Calculated properties

formula & space group & system & functional & surface formation energy [J m-2] \\
\hline
GeSiC & Cm & (010) surface, 8.3 Å film & SevenNet-l3i5 (machine-learned potential) & 0.79 \\